DFT results

With r2SCAN+rVV10, we obtain for polar orthorhombic (Pca21) HfO2 with Cd on 3.12% of the cation sites and compensating vacancies on 1.56% of the O sites (stress-free, one quasi-random Hf31CdO63 cell, single domain, axis 1 the long one and 3 along the polarization as counted from fluorite) (remark: not checked against measurements) an e33 piezoelectric coefficient of -1.26 C m⁻², an e31 piezoelectric coefficient of -1.38 C m⁻², an e32 piezoelectric coefficient of -1.42 C m⁻², an e15 piezoelectric coefficient of -0.18 C m⁻² and an e24 piezoelectric coefficient of 0.59 C m⁻².

With LDA, we obtain for wurtzite GaN with Zn on 16.7% of the cation sites and Zr on 16.7% of the cation sites ((0001) film at 0% biaxial strain, one quasi-random Ga32Zn8Zr8N48 cell, single domain) (remark: not checked against measurements) an e33 piezoelectric coefficient of 1.96 C m⁻², an e31 piezoelectric coefficient of -0.57 C m⁻², an e15 piezoelectric coefficient of -0.31 C m⁻² and an e31,f of -1.46 C m⁻².

Calculations on calcium- and silicon-codoped wurtzite AlN, with 8.33% and 8.33% of cation sites occupied, respectively (no applied stress, one SQS realization with cell contents Al40Ca4Si4N48, uniformly poled (one domain)) with LDA (remark: not checked against measurements) yield an e33 piezoelectric coefficient of 1.67 C m⁻², an e31 piezoelectric coefficient of -0.59 C m⁻², an e15 piezoelectric coefficient of -0.42 C m⁻² and an e31,f of -1.19 C m⁻².

Calculations on beryllium- and hafnium-codoped wurtzite GaN, with 25% and 25% of cation sites occupied, respectively (no applied stress, one SQS realization with cell contents Ga24Be12Hf12N48, uniformly poled (one domain)) with LDA (remark: not checked against measurements) yield an e33 piezoelectric coefficient of 1.69 C m⁻², an e31 piezoelectric coefficient of -0.46 C m⁻², an e15 piezoelectric coefficient of -0.16 C m⁻² and an e31,f of -1.28 C m⁻².

With LDA, we obtain for polar orthorhombic Hf0.5Zr0.5O2 (space group 29) with cation-site Sr at 3.12% and compensating O vacancies on 1.56% of the O sublattice (film orientation (111), biaxial strain 0%, alloy model: one Zr16Hf15SrO63 SQS, domain state: single, tensor axes: 1 = long axis, 3 = P direction from the fluorite reference) (remark: not checked against measurements) an e33 piezoelectric coefficient of -1.61 C m⁻², an e31 piezoelectric coefficient of -1.04 C m⁻², an e32 piezoelectric coefficient of -1.60 C m⁻², an e15 piezoelectric coefficient of -0.15 C m⁻² and an e24 piezoelectric coefficient of 0.68 C m⁻².

Calculations on wurtzite AlN:Mg,Zr (25 cation% Mg, 25 cation% Zr, substituted as whole cation columns along c) (unstrained single-domain Al24Mg12Zr12N48 supercell) with PBEsol (remark: not checked against measurements) yield an e33 piezoelectric coefficient of 2.99 C m⁻², an e31 piezoelectric coefficient of -0.85 C m⁻², an e15 piezoelectric coefficient of -0.23 C m⁻² and an e31,f of -2.77 C m⁻².

Calculations on Mg-doped wurtzite Al0.75Sc0.25N with 6.25% cation substitution and compensating N vacancies on 2.08% of N sites (no applied stress, one SQS realization with cell contents Al33Sc12Mg3N47, uniformly poled (one domain)) with HSE06 (remark: not checked against measurements) yield an e33 piezoelectric coefficient of 2.42 C m⁻², an e31 piezoelectric coefficient of -0.68 C m⁻², an e15 piezoelectric coefficient of -0.26 C m⁻² and an e31,f of -2.03 C m⁻².

Calculations on polar Pca2₁ ZrO2 with cation-site Y and anion-site F fractions of 3.12% and 1.56% respectively (stress-free, one Zr31YO63F SQS, monodomain, 1 = long axis, 3 = polarization direction with fluorite as the nonpolar reference) with HSE06 (remark: not checked against measurements) yield an e33 piezoelectric coefficient of -1.36 C m⁻², an e31 piezoelectric coefficient of -1.96 C m⁻², an e32 piezoelectric coefficient of -1.75 C m⁻², an e15 piezoelectric coefficient of -0.32 C m⁻² and an e24 piezoelectric coefficient of 0.63 C m⁻².

With r2SCAN+rVV10, we obtain for polar orthorhombic (Pca21) HfO2 with Si on 6.25% of the cation sites ((001) film at 0% biaxial strain, one quasi-random Hf30Si2O64 cell, single domain, axis 1 the long one and 3 along the polarization as counted from fluorite) (remark: not checked against measurements) an e33 piezoelectric coefficient of -1.92 C m⁻², an e31 piezoelectric coefficient of -2.48 C m⁻², an e32 piezoelectric coefficient of -1.60 C m⁻², an e15 piezoelectric coefficient of -0.58 C m⁻² and an e24 piezoelectric coefficient of 0.73 C m⁻².

With LDA, we obtain for Ga-substituted wurtzite Al0.75Sc0.25N (16.7% cation-site substitution) (no applied stress, one SQS realization with cell contents Al28Sc12Ga8N48, uniformly poled (one domain)) (remark: not checked against measurements) an e33 piezoelectric coefficient of 2.20 C m⁻², an e31 piezoelectric coefficient of -0.72 C m⁻², an e15 piezoelectric coefficient of -0.31 C m⁻² and an e31,f of -1.91 C m⁻².

With r2SCAN, we obtain for polar orthorhombic (Pca21) Hf0.5Zr0.5O2 with Y on 6.25% of the cation sites and compensating vacancies on 1.56% of the O sites ((001) film at -2% biaxial strain, one quasi-random Hf15Zr15Y2O63 cell, single domain, axis 1 the long one and 3 along the polarization as counted from fluorite) (remark: not checked against measurements) an e33 piezoelectric coefficient of -0.68 C m⁻², an e31 piezoelectric coefficient of -0.68 C m⁻², an e32 piezoelectric coefficient of -1.60 C m⁻², an e15 piezoelectric coefficient of -0.02 C m⁻² and an e24 piezoelectric coefficient of 0.78 C m⁻².

With PBEsol, we obtain for wurtzite-structure ZnO ((0001) film, -3% biaxial strain, single-domain) (remark: not checked against measurements) an e33 piezoelectric coefficient of 0.94 C m⁻², an e31 piezoelectric coefficient of -0.87 C m⁻², an e15 piezoelectric coefficient of -0.62 C m⁻² and an e31,f of -1.29 C m⁻².

Calculations on calcium- and titanium-codoped wurtzite AlN, with 8.33% and 8.33% of cation sites occupied, respectively ((0001) film, equibiaxial strain -2%, one SQS realization (Al40Ca4Ti4N48), single polarization domain) with r2SCAN+rVV10 (remark: not checked against measurements) yield an e33 piezoelectric coefficient of 1.24 C m⁻², an e31 piezoelectric coefficient of -0.64 C m⁻², an e15 piezoelectric coefficient of -0.47 C m⁻² and an e31,f of -1.07 C m⁻².

With LDA, we obtain for zinc- and tungsten-codoped wurtzite AlN, with 12.5% and 4.17% of cation sites occupied, respectively (no applied stress, one SQS realization with cell contents Al40Zn6W2N48, uniformly poled (one domain)) (remark: not checked against measurements) an e33 piezoelectric coefficient of 1.76 C m⁻², an e31 piezoelectric coefficient of -0.64 C m⁻², an e15 piezoelectric coefficient of -0.33 C m⁻² and an e31,f of -1.29 C m⁻².

Calculations on wurtzite GaN with Mg on 12.5% of the cation sites and Zr on 12.5% of the cation sites (stress-free, one quasi-random Ga36Mg6Zr6N48 cell, single domain) with PBEsol (remark: not checked against measurements) yield an e33 piezoelectric coefficient of 1.69 C m⁻², an e31 piezoelectric coefficient of -0.56 C m⁻², an e15 piezoelectric coefficient of -0.27 C m⁻² and an e31,f of -1.28 C m⁻².

With r2SCAN, we obtain for Ce-doped Pca21 HfO2, 12.5% of cation sites, with (100)-layered dopants occupying adjacent cation planes in sequence (no applied stress, Hf28Ce4O64 model cell, single-domain crystal, axis convention: 1 the longest axis, 3 parallel to P on the fluorite-referenced branch) (remark: not checked against measurements) an e33 piezoelectric coefficient of -1.62 C m⁻², an e31 piezoelectric coefficient of -1.82 C m⁻², an e32 piezoelectric coefficient of -1.64 C m⁻², an e15 piezoelectric coefficient of -0.26 C m⁻² and an e24 piezoelectric coefficient of 0.62 C m⁻².